r²SCAN run on C2N2Nb3Ti (R3m, No. 160), substitutional O on the C site (next to 3 Nb and 3 Ti), 1 out of 8 finished: substitution energy E_sub = -2.81 eV
HSE06 run on PbSn3S4 (Pm), Cl substituting for S (site 3 of 4), 1 in 16 (remark: doubtful: it includes the strain energy of another functional's geometry) finished: substitution energy E_sub = 0.28 eV
HSE06 run on intermetallic LaSc5Al4 (P4/mmm, No. 123), substitutional Y on the La site, 1 out of 4 finished: substitution energy E_sub = 0.03 eV
vdW-DF2 run on pyrite-type palladium pernitride, substitutional Pt on the Pd site, 1 out of 16 (remark: doubtful) finished: substitution energy E_sub = 1.03 eV
PBEsol run on YRh4Ge2 (yttrium rhodium germanide) (P42/mnm, No. 136), substitutional Ru on the Rh site, 1 out of 16 finished: substitution energy E_sub = 0.59 eV
HSE06 run on perovskite calcium stannate, substitutional Bi on the Ca site, 1 out of 8 (remark: doubtful: it includes the strain energy of another functional's geometry) finished: substitution energy E_sub = 6.48 eV
PET-OMAD-S (machine-learned potential) run on intermetallic Hf2Cr3Al (R-3m, No. 166), substitutional Ge on the Al site, 1 out of 4 finished: substitution energy E_sub = -0.74 eV
PBEsol run on GaAl5P6 (P31m), O substituting for P (site 2 of 3), 1 in 18 finished: substitution energy E_sub = -1.43 eV
MACE-MPA-0 (machine-learned potential) run on CHf2N3Ta2 (P-3m1, No. 164), substitutional Nb on the Ta site, 1 out of 8 finished: substitution energy E_sub = 0.27 eV
BEEF-vdW run on Zr3O (zirconium oxide) (P6322, No. 182), substitutional Sc on the Zr site, 1 out of 18 (remark: doubtful: it includes the strain energy of another functional's geometry) finished: substitution energy E_sub = -0.12 eV
HSE06 run on intermetallic Mo4Al3 (I4/mmm, No. 139), substitutional Pb on the Al site (next to 8 Al and 6 Mo), 1 out of 15 finished: substitution energy E_sub = 1.97 eV
PBEsol run on intermetallic Sc12ZnIn3 (P4/mmm, No. 123), substitutional Pb on the In site (site 2 of 2), 1 out of 6 finished: substitution energy E_sub = -0.01 eV
PET-MAD-S 1.6 (machine-learned potential) run on Hg3Zn4Te7 (mercury zinc telluride) (P1, No. 1), substitutional B on the Zn site (site 2 of 4), 1 out of 8 finished: substitution energy E_sub = 2.80 eV
HSE06 run on In5Al2P7 (indium aluminum phosphide) (P1, No. 1), substitutional Si on the In site (site 2 of 5), 1 out of 10 (remark: doubtful) finished: substitution energy E_sub = 1.46 eV
PBEsol+D3(BJ) run on K2Li3I5 (C2/m), Zn substituting for Li (4-fold site), 1 in 9 (remark: doubtful: it includes the strain energy of another functional's geometry) finished: substitution energy E_sub = 3.33 eV
vdW-DF-cx run on MgCu2SiS4 (Pmn21), Mo substituting for Si, 1 in 4 (remark: doubtful: it includes the strain energy of another functional's geometry) finished: substitution energy E_sub = 1.73 eV